DFT results

amorphous phase of In-Ga-Zn-O with 4:1:1 cation stoichiometry, In atom (neighbours O at 2.06, 2.10, 2.10, 2.14 and 2.29 Å; nearest metal Ga at 3.06 Å; 5.05 Å from the defect) at an O vacancy (charge +1; the missing O was bonded to 4 In; nearest metals In at 2.2 Å, In at 2.3 Å, In at 2.5 Å, In at 2.7 Å and Ga at 3.3 Å)
functional: LAK on r2SCAN geometries
remark: not checked against measurements; a learned potential made the glass; it may ionize in a larger cell; the isotropic part lacks core polarization; this form is never the stable one in HSE06
isotropic ¹¹⁵In HFCC: 161 MHz
¹¹⁵In hyperfine coupling tensor principal component (smallest in magnitude): 157 MHz
¹¹⁵In hyperfine interaction along the principal axis of second-strongest coupling: 157 MHz
largest-magnitude principal value of the ¹¹⁵In hyperfine tensor: 169 MHz

cyclo[CH2CH2CH2CH2CH2CH2CHCH] adsorbed on Ru(0001)
functional: r2SCAN+rVV10//rev-vdW-DF2
remark: the same calculation in rev-vdW-DF2 missed its lab check
energy of adsorption (negative = exothermic): -2.25 eV
formation energy relative to CH4(g) and H2(g): 5.48 eV

O_Si in Mo3Si(110) (Si termination, depth 3.2 Å), O relaxes off the site
functional: BEEF-vdW on rescaled rev-vdW-DF2 geometries
remark: the same calculation in rev-vdW-DF2 missed its lab check on pure metals
substitution energy ΔE_sub (O reservoir: H2O gas minus H2, Si reservoir: solid Si): 4.14 eV

step in which adsorbed Al(CH3)3 and adsorbed CuI react to give adsorbed Al(CH3)3I and adsorbed Cu on Al-terminated θ-CuAl2(001)
functional: harmonic transition-state theory on rev-vdW-DF2
remark: this method missed its lab check on barriers; only an estimate, as no saddle converged; further bonds break past the saddle
log10 of the forward rate coefficient in s⁻¹ per surface site at 200 °C, for unit coverages of the reactants: 4.0
log10 of the forward rate coefficient in s⁻¹ per surface site at 300 °C, for unit coverages of the reactants: 5.3
log10 of the forward rate coefficient in s⁻¹ per surface site at 400 °C, for unit coverages of the reactants: 6.2

hydroxylated α-Al2O3(0001), with 15.3 bridging OH per nm², Hf atom (in Cl2HHfO; bonded to O and 2 Cl, and to 3 O of the surface) of the adsorbed product of the step O-HfCl3* + H2O → O-HfCl2(OH)* + HCl (earlier: HfCl4 binds at O-H and loses Cl as HCl), coverage 0.73 per nm²
functional: r2SCAN on r2SCAN+rVV10 geometries
remark: the product may have lower forms
Hf Bader charge (ground state): 2.58 e
Hf Bader charge (core-hole state, incl. hole charge): 2.68 e
increase in the adsorbate's Bader electron population with the core hole (an overestimate of the charge transfer): 0.39

amorphous InGaZnO4 quenched at 270 K/ps, 24 Zn atoms, defect-free, quenched sample 3
functional: r2SCAN with semicore states
remark: such values missed their lab check; a learned potential made the glass
average absolute nuclear quadrupole coupling constant C_Q of ⁶⁷Zn across all sites: 23.6 MHz
site-averaged magnitude of the ⁶⁷Zn NMR quadrupolar coupling C_Q (18 sites with 4 O in the first coordination shell): 22.1 MHz
site-averaged magnitude of the ⁶⁷Zn NMR quadrupolar coupling C_Q (5 sites with 5 O in the first coordination shell): 23.7 MHz

ZrHfO4 (Pc), magnesium incorporated on the hafnium sublattice, net spin 0 μB at charge 0 and 1 μB at charge -1
functional: HSE06
remark: the same atoms are lower as another defect; one charge is never the lowest (negative U); one vibration describes it poorly; from an extrapolated curve; such barriers missed their lab check, and real ones can be far lower
classical barrier to electron trapping by the defect in charge state 0, from configuration-coordinate curves: 0.02 eV
Marcus-theory energy barrier to electron capture, initial charge 0: 0.00 eV

pair of neutral B and Rh atoms in vacuum, lowest electronic state found, head-on collision, by centre-of-mass energy
functional: scalar-relativistic Hartree-Fock
remark: not checked against measurements
turning-point distance for a collision energy of 1000 eV: 0.3829 Å
turning-point distance for a collision energy of 3000 eV: 0.2431 Å

a-SiO2 with an OH site density of 4.1 sites/nm², HfCl4 adsorbed on a full inhibitor layer of (dimethylamino)trimethylsilane (bound by SiMe3(NMe2) + H* → SiC3H9* + C2H7N; 2.8 per nm²), less one molecule per cell,, 1.45 nm² cell
functional: transition-state theory on r2SCAN+rVV10
remark: not checked against measurements; one patch of a glass that a learned potential made; the slab has a lower form; with estimated vibrations
Arrhenius activation energy of molecular desorption at 250 °C: 0.92 eV
log10 A (s⁻¹), molecular desorption, 250 °C: 17.4
log10[k_des,mol (s⁻¹)] at 150 °C: 6.4
log10[k_des,mol (s⁻¹)] at 250 °C: 8.5
log10[k_des,mol (s⁻¹)] at 350 °C: 9.9

pair of neutral Li and Na atoms in vacuum, lowest electronic state found, relative to the separate atoms
functional: scalar-relativistic CCSD(T)
remark: not checked against measurements
V(r = 2 Å): 0.021 eV
V(r = 2.2 Å): -0.399 eV
V(r = 2.4 Å): -0.666 eV

amorphous In-Ga-Zn oxide (In:Ga:Zn = 2:3:1), O atom (of a hydroxyl; neighbours Ga at 2.01 Å (which has 5 O), Zn at 2.05 Å (5 O), Ga at 2.14 Å (5 O); H at 1.000 Å; 1.0 Å from the defect) at interstitial H (charge -1; as a hydroxyl; nearest metals Zn at 2.5 Å, Ga at 2.5 Å, Ga at 2.6 Å, Ga at 2.8 Å and Ga at 3.2 Å)
functional: HSE06 on r2SCAN geometries
remark: such values missed their lab check; a learned potential made the glass; metals trap two of the electrons, and in HSE06 such forms are almost never as stable as charge +1
¹⁷O NMR quadrupolar coupling parameter C_Q: -4.79 MHz
asymmetry ηQ of the quadrupole coupling tensor: 0.67

gas-phase insertion pathway from ZnCl2 + SiF2 to Zn(SiClF2)Cl
functional: CCSD(T)//ωB97X-D3(BJ)
molar reaction enthalpy ΔrH at T = 298 K: -132.0 kJ mol⁻¹